Simulation summary

1. Mn3B4 (Immm), (011) face, terminated by half a plane of Mn over Mn and B: r²SCAN direction-averaged surface stress (tensile positive) 0.2 N/m
2. Sr2LaMg9 (R-3m), (01-12) face, terminated by 3 Mg over Sr: r²SCAN direction-averaged surface stress (tensile positive) 0.5 N/m
3. Co2Ni3Cu (P4/mmm), (100) face, terminated by half a plane of Co2Cu over 3 Ni: r²SCAN direction-averaged surface stress (tensile positive) 1.7 N/m
4. CoC4N2H4Cl2 (Cmmm), (021) face, terminated by 0.5 Cl (out of C2Cl) over 2 H, C2Cl0.5 (out of C2Cl) and CoN2: r2SCAN+rVV10 direction-averaged surface stress (tensile positive) 0.2 N/m
5. PdAuIn2 (P-3m1), (0001) surface, ending in half a plane of Au over In: r²SCAN direction-averaged surface stress (tensile positive) 0.5 N/m
6. cubic antiperovskite K3AuO, (110) face, terminated by half a plane of K over KAuO: r2SCAN+rVV10 (remark: The ionisation energy lies outside the usual range, so it may be wrong) direction-averaged surface stress (tensile positive) 0.3 N/m
7. rock-salt HfN (Fm-3m), (111) surface, ending in half a plane of Hf over N: r²SCAN direction-averaged surface stress (tensile positive) 1.1 N/m
8. Sr2ZnAsP (Cmc2_1), (130) face, terminated by Sr over Zn: r2SCAN+rVV10 direction-averaged surface stress (tensile positive) 0.7 N/m